Calculated properties

Formula	Case	Functional	Remark	Lowest-formation-energy charge state with the Fermi level at the valence band edge of amorphous ZrO2 [e]	q at EF = E_CBM of amorphous ZrO2 [e]
H_i near the a-ZrO2/a-Al2O3 interface	1.4 Å from interface 2 in a-Al2O3, bonded to 1 O for q = +1 and to 1 Zr for q = -1	TASK	one site in one model; shallow levels aren't counted; includes a wider rearrangement of the stack; its depth differs with its charge	1	-1